Within MACE-MPA-0 (machine-learned potential), Sn₂Sr₂Se₃Te₃ (No. 8) (remark: doubtful: it relaxed to a cell whose proportions differ from the given one's by over 8%) is found to have a volume of 33 A^3/atom.

Within PBE+U, Ni₃Cd₃B₄O₁₂ (No. 146) is found to have a volume of 12 A^3/atom.